{"formula": "reconstructed m-HfO2(001) (initially bare) with 0.9 O→S substitutions per nm²", "case": "recoil ejection of Hf from the surface, kick along the outward normal to the Hf atom, which has 5 Hf-O and 1 Hf-S bonds to the surface and lies 0.88 Å below the highest atom, 1.06 nm² cell at 0 K, one trajectory after a recoil of 15.38 eV, the departing fragment being the kicked atoms with any ligands that hung on them, less any that have broken away", "xc": "r2SCAN molecular dynamics", "remark": "may be off, as the trajectory didn't conserve energy well", "maximum backward pull on the departing fragment [eV/Å]": 7.16, "Δz at F_max for the departing fragment [angstrom]": 2.58}